Calculated properties

non-polar orthorhombic (Pbcn) HfO2 with Ba on 3.12% of the cation sites and Mo on 3.12% of the cation sites, stress-free, one quasi-random Hf30BaMoO64 cell; HSE06 on r2SCAN+rVV10 geometries (remark: not checked against measurements); theoretical E_gap (counting any defect levels): 3.5 eV
layered hexagonal phase of GaN containing calcium at 8.33% and tin at 8.33% of the cation sites, constrained to stay flat, zero stress, one Ga₄₀Ca₄Sn₄N₄₈ special quasirandom structure (SQS); HSE06 on r2SCAN+rVV10 geometries (remark: this method missed its lab check); theoretical E_gap (counting any defect levels): 2.0 eV
monoclinic (P21/c) ZrO₂ where V occupies 6.25% of the cation sites and N occupies 3.12% of the anion sites, zero stress, one Zr₃₀V₂O₆₂N₂ special quasirandom structure (SQS); DFT (PBEsol) (remark: not checked against measurements); theoretical E_gap (counting any defect levels): 2.3 eV
cation-codoped polar orthorhombic Hf₀.₅Zr₀.₅O₂ containing La (6.25% of cation sites) and W (3.12% of cation sites), no applied stress, one quasirandom Zr₁₅Hf₁₄La₂WO₆₄ supercell, single-domain homogeneous reversal, Pbcm-mediated, O crossing from one side of the cation planes to the other; HSE06 on r2SCAN+rVV10 geometries; theoretical E_gap (at the transition state): 3.9 eV
Pca2_1 ZrO₂:(Al,Si) with 6.25% Al and 3.12% Si on the cation sublattice and 1.56% charge-compensating V_O on the O sublattice, zero stress, one Zr₂₉Al₂SiO₆₃ special quasirandom structure (SQS); HSE06 on r2SCAN+rVV10 geometries (remark: not checked against measurements; the polar phase is strongly distorted); theoretical E_gap (counting any defect levels): 5.2 eV
bilayer of WSiGeN4 (N-Si-N-W-N-Ge-N from the bottom) on WSiGeN4 (N-Ge-N-W-N-Si-N from the bottom) in AbBcBbA BaAcAaB stacking, site letters run upward through the stack, cations lowercase and anions uppercase; r2SCAN+rVV10 (remark: not checked against measurements); theoretical E_gap: 1.8 eV
cation-codoped polar orthorhombic HfO₂ containing Y (12.5% of cation sites) and W (6.25% of cation sites), zero stress, one Hf₂₆Y₄W₂O₆₄ special quasirandom structure (SQS); DFT (PBEsol) (remark: not checked against measurements); theoretical E_gap (counting any defect levels): 2.4 eV
zinc blende AlN with B on 16.7% of the cation sites and Gd on 16.7% of the cation sites, stress-free, one quasi-random Al32B8Gd8N48 cell; DFT (PBEsol) (remark: the same calculation in HSE06 missed its lab check; 4f levels left out); theoretical E_gap (counting any defect levels): 1.8 eV
monolayer GaSe-type InTe on a polar monolayer of α-In2Se3-type Ga2Se3, √3×√3 on 2×2 cells, rotated by 30°, the polar layer strained to fit, the polar layer's dipole away from GaSe-type InTe, which lies on its sixfold side; rev-vdW-DF2 (remark: not checked against measurements); theoretical E_gap: 0.6 eV
antipolar orthorhombic (Pbca) ZrO₂ co-doped with 3.12 cat.% Y and 3.12 cat.% V, zero stress, one Zr₃₀YVO₆₄ special quasirandom structure (SQS); HSE06 on r2SCAN+rVV10 geometries (remark: not checked against measurements); theoretical E_gap (counting any defect levels): 3.2 eV
polar orthorhombic (Pca21) ZrO2 with La on 6.25% of the cation sites and H on 3.12% of the anion sites, stress-free, one quasi-random Zr30La2O62H2 cell; HSE06 on r2SCAN+rVV10 geometries (remark: not checked against measurements); theoretical E_gap (counting any defect levels): 5.3 eV
HfO₂ in the tetragonal P42/nmc phase with 6.25% barium and 6.25% tungsten substitution on the cation sublattice, zero stress, one Hf₂₈Ba₂W₂O₆₄ special quasirandom structure (SQS); HSE06 hybrid DFT (remark: not checked against measurements; the tetragonal cell is distorted, and is tetragonal only on average); theoretical E_gap (counting any defect levels): 4.4 eV
(Zn, Ge)-codoped w-GaN with Zn on 8.33% and Ge on 8.33% of cation sites, zero stress, one Ga₄₀Zn₄Ge₄N₄₈ special quasirandom structure (SQS); HSE06 on r2SCAN+rVV10 geometries (remark: this method missed its lab check); theoretical E_gap (counting any defect levels): 2.7 eV
Hf₀.₅Zr₀.₅O₂ in the tetragonal P42/nmc phase with 3.12% gallium and 3.12% phosphorus substitution on the cation sublattice, zero stress, one Hf₁₅Zr₁₅GaPO₆₄ special quasirandom structure (SQS); DFT-LDA (remark: not checked against measurements); theoretical E_gap (counting any defect levels): 4.2 eV
HfO₂ in the tetragonal P42/nmc phase with 6.25% yttrium and 6.25% niobium substitution on the cation sublattice, 0% biaxial strain relative to the polar phase's (001) plane, lowest-energy orientation for this phase, one Hf₂₈Y₂Nb₂O₆₄ SQS cell; HSE06 on r2SCAN+rVV10 geometries (remark: not checked against measurements); theoretical E_gap (counting any defect levels): 4.9 eV
a bilayer of WSiGeN4 (N-Si-N-W-N-Ge-N from the bottom) on WSi2N4 in AbBcBbA CaAbAaC stacking, sites lettered from the bottom, anions in capitals, strained to a common lattice; r2SCAN+rVV10 (remark: not checked against measurements); theoretical E_gap: 1.9 eV
Ti-doped polar orthorhombic HfO₂ (Pca2₁) with Ti on 12.5% of cation sites, film orientation (111), 0% biaxial strain, single quasi-random Hf₂₈Ti₄O₆₄ supercell, lowest unconstrained path located for switching 32 formula units; HSE06 on r2SCAN+rVV10 geometries (remark: the saddle is unconfirmed); theoretical E_gap (at the transition state): 5.1 eV
HfO₂ (monoclinic, P21/c) with an Se anion-site fraction of 3.12%, Hf₃₂O₆₂Se₂ supercell, zero stress; HSE06 on r2SCAN+rVV10 geometries (remark: not checked against measurements); theoretical E_gap (counting any defect levels): 4.1 eV
layered hexagonal (held flat) AlN with In on 16.7% of the cation sites and La on 16.7% of the cation sites, stress-free, one quasi-random Al32In8La8N48 cell; DFT (PBEsol) (remark: the same calculation in HSE06 missed its lab check); theoretical E_gap (counting any defect levels): 1.3 eV
layered hexagonal phase of Al₀.₇₅Sc₀.₂₅N containing calcium at 8.33% and titanium at 8.33% of the cation sites, constrained to stay flat, zero stress, one Al₂₈Sc₁₂Ti₄Ca₄N₄₈ special quasirandom structure (SQS); DFT (PBEsol) (remark: the same calculation in HSE06 missed its lab check); theoretical E_gap (counting any defect levels): 1.0 eV
perovskite BaTiO3 with 1 W for Ti and 1 Ba vacancy in 8 formula units, lowest arrangement found, stress-free, space group R3m; HSE06 on r2SCAN+rVV10 geometries (remark: not checked against measurements); theoretical E_gap: 3.3 eV
bilayer of α-In2Se3-type Ga2Te3 (fourfold side down) on α-In2Se3-type Ga2Te3 (fourfold side up) in AcBbA BaAcB stacking, site letters run upward through the stack, cations lowercase and anions uppercase; DFT-LDA (remark: not checked against measurements; rough, as the gap is nearly or fully closed; a layer's own planes slip at some shifts, so it may keep its form only by symmetry); theoretical E_gap: 0.0 eV
Nd-substituted m-phase ZrO₂ (P21/c) with a Nd cation fraction of 6.25% and a compensating O-vacancy fraction of 1.56%, 0% biaxial strain relative to the polar phase's (001) plane, lowest-energy orientation for this phase, one Zr₃₀Nd₂O₆₃ SQS cell; DFT-LDA (remark: not checked against measurements; 4f levels left out); theoretical E_gap (counting any defect levels): 3.5 eV
3.12 cat.% Al + 3.12 cat.% Y co-doped tetragonal HfO₂ (P42/nmc) with compensating O vacancies on 1.56% of O sites, zero stress, one Hf₃₀AlYO₆₃ special quasirandom structure (SQS); HSE06 hybrid DFT (remark: not checked against measurements; the tetragonal cell is distorted, and is tetragonal only on average); theoretical E_gap (counting any defect levels): 6.1 eV